Calculated properties

Formula; Space group; Case; Method; Result
C₂₂H₁₄N₂; P2₁/c; external pressure of 3 GPa; r²SCAN+rVV10; calculated Eg^dir 2.104 eV
β-tridymite SiO₂; P6₃/mmc; [11̄00]–[0001] shear strain: +1.2%; r²SCAN; "elastic strain energy 0.368 meV per atom; shear stress σs 0.591 GPa"
PdCu2Sn4; C2/m; -; vdW-DF-cx; calculated bandgap 0.0 eV
CsAlS2; C2/c; -0.75% uniaxial strain along [010]; HSE06; effective mass of electrons 0.33 m0
Mg₂Ga₂S₅; P3̄m1; -; HSE06+D3; "cell parameter a 3.687 Å; c lattice constant 15.31 Å; ρ 3.209 g/cc; average nearest-neighbor distance 2.337 Å; smallest first-neighbour distance of magnesium 2.511 Å; distance from Mg to its farthest first-shell neighbor 2.605 Å"
MnNi5In4; P4/mmm; -; mBEEF; "near-Fermi-level density of states (DOS, window half-width ≈ 0.2 eV) 0.534 states/eV per atom; spin polarisation near the Fermi level -16.48 %; maximum local spin moment 3.822 Bohr magnetons"
BeZn₃S₂Se₂; R3m; -; PET-MAD-S 1.6+D3(BJ) (machine-learned potential); formation enthalpy -1.0 eV per atom
Rb3Cs3Cd6AsP5; P31m; -; r²SCAN; V/N 32 A^3/atom